First-principles data

formula, symmetry, case, functional, remark, result
β-Ga2O3, -, "Cr substituting for Ga (CrGa), charge +1, spin 1, on the Ga site with 6 O at a mean 2.00 Å, about Cs symmetry, nucleus: Ga with 4 O at 1.83 to 1.86 Å, 3.33 Å from the atom with the most spin, mean of 2 alike", DD-PBE0 on HSE06 geometries, -, e²qQ/h for ⁶⁹Ga 17.1 MHz; Voronoi spin population of the atom 0.004 electrons
InGaZnO4, "P2/m, #10", "vacancy–Sn complex (VZn–SnIn), Ga and Zn ordered in rows, charge 0, spin 1/2, on the In site with 6 O at a mean 2.19 Å, about C1 symmetry, nucleus: Ga with 5 O at 1.86 to 2.17 Å, 1.89 Å from the atom with the most spin", HSE06 hybrid DFT, this charge is never the stable one, e²qQ/h for ⁶⁹Ga -14.5 MHz; quadrupolar asymmetry parameter ηQ 0.17; Voronoi spin population of the atom -0.009 electrons; PAW-sphere s spin population of the atom -0.006 electrons; integrated p spin density inside the atomic PAW sphere -0.010 electrons; atomic d spin population ρd (PAW sphere) 0.003 electrons
wurtzite GaN, P63mc, "Ti on Ga's site, charge 0, spin 1/2, about Cs symmetry, nucleus: Ga with 4 N at 1.94 to 1.96 Å, 3.16 Å from the atom with the most spin, mean of 2 alike", r²SCAN on HSE06 geometries, -, e²qQ/h for ⁶⁹Ga -2.99 MHz; Voronoi spin population of the atom 0.006 electrons